Q: What does r2SCAN+rVV10 give for GaMe3 adsorbed on bare RuAl(110) (coverage 1.00 per nm², intact) (remark: at best metastable, as a reacted form is lower in r2SCAN+rVV10)?
A: The d_min(Ga_ads-Al_surf) is 2.66 Å, the d_min(Ga_ads-Ru_surf) is 2.56 Å, the d_min(C_ads-Ru_surf) is 2.30 Å, the largest-magnitude change in Ga-C bond length on adsorption (signed) is 0.298 Å and the largest-magnitude change in C-H bond length on adsorption (signed) is 0.022 Å.